When CoFe3O6 (P-1) is calculated with r2SCAN+U, the density ρ is 4.89 g/cm³ and the ΔE vs. competing phases is 63 meV per atom.

When Gd2BeO4 (Pnma) is calculated with r2SCAN, the calculated minimum direct band gap is 4.23 eV.

We ran r2SCAN on the lutetium manganese iron oxide LuMnFeO4 (P2/m) and found that its net magnetic moment μ is 0.00 μB per atom.

When elpasolite Rb2KFeF6 (bands: r2scan) is calculated with r2SCAN, the frontier d-electron bandwidth W is 2.57 eV, the largest transfer integral within the frontier d-band manifold is 0.018 eV and the energy spread of the frontier d-orbital levels is 2.45 eV.

We ran r2SCAN on the cesium calcium rhodium arsenide CsCaRh4As4 (P4/mmm) and found that its net magnetic moment μ is 0.00 μB per atom.

We ran r2SCAN on the potassium sodium copper arsenide KNaCuAs (Pmmn) and found that its density ρ is 3.42 g/cm³ and its E_coh is 2.60 eV/atom.

When intermetallic Au3Cd (Pm-3m) is calculated with r2SCAN, the calculated bandgap is 0.00 eV.

When the zinc indium sulfide Zn2In2S5 (R3m) is calculated with HSE06, the calculated bandgap is 0.86 eV. Experimentally, it has a band gap of 2.65 eV (IIIa, 77 K, direct, E perpendicular to c, reflection).